| Crystal | System | Functional | Remark | cc component of the optical mass tensor for undoped host bands rigidly filled to the same electron density [m_e] | in-plane (⊥ c) electron optical mass for the rigid-band host at equal carrier concentration [m_e] |
|---|---|---|---|---|---|
| F_O-doped α-Ga2O3 (R-3c) at 4.17% O-site occupancy (2.6×10^21 cm^-3) | periodic array of neutral dopants, at the undoped r2SCAN lattice, no spin-orbit coupling | TASK on r2SCAN geometries | the same calculation in HSE06 missed its lab check | 0.567 | 0.526 |
| InGaZnO4 (R3m) with Ce on 11.1% of the In sites (1.4×10²¹ cm⁻³) | crystal with Ga and Zn in separate layers, periodic array of neutral dopants, at the undoped r2SCAN lattice, no spin-orbit coupling | LAK on r2SCAN geometries | the same calculation in HSE06 missed its lab check; dopant states pin the Fermi level, so the carrier count is an estimate | 0.350 | 0.348 |
| α-Ga2O3 (R-3c) with Zr on 1.56% of the Ga sites (6.5×10²⁰ cm⁻³) | periodic array of neutral dopants, at the undoped r2SCAN lattice, no spin-orbit coupling | LAK on r2SCAN geometries | the same calculation in HSE06 missed its lab check | 0.389 | 0.371 |
| ZnO (space group P6_3mc) doped with 5.9×10²⁰ cm⁻³ of B replacing 1.39% of the Zn atoms | periodic array of neutral dopants, at the undoped r2SCAN lattice, no spin-orbit coupling | TASK on r2SCAN geometries | the same calculation in HSE06 missed its lab check | 0.386 | 0.404 |
| ZnO (space group P6_3mc) doped with 5.9×10²⁰ cm⁻³ of P replacing 1.39% of the Zn atoms | periodic array of neutral dopants, at the undoped r2SCAN lattice, site symmetry 3m, no spin-orbit coupling | TASK on r2SCAN geometries | the same calculation in HSE06 missed its lab check | 0.491 | 0.513 |
| Sn_Ga-doped α-Ga2O3 (R-3c) at 6.25% Ga-site occupancy (2.6×10^21 cm^-3) | periodic array of neutral dopants, at the undoped r2SCAN lattice, no spin-orbit coupling | LAK on r2SCAN geometries | the same calculation in HSE06 missed its lab check | 0.559 | 0.521 |
| ZnO (space group P6_3mc) doped with 8.8×10²⁰ cm⁻³ of Ge replacing 2.08% of the Zn atoms | periodic array of neutral dopants, at the undoped r2SCAN lattice, site symmetry 3m, no spin-orbit coupling | r2SCAN | the same calculation in HSE06 missed its lab check | 0.509 | 0.530 |
| Sb-doped Zn2SnO4 (P4122) with 3.12% of the Zn sites substituted (7.7×10²⁰ cm⁻³) | periodic array of neutral dopants, site beside 4 O, at the undoped r2SCAN lattice, site symmetry 2, no spin-orbit coupling | LAK on r2SCAN geometries | the same calculation in HSE06 missed its lab check | 0.403 | 0.398 |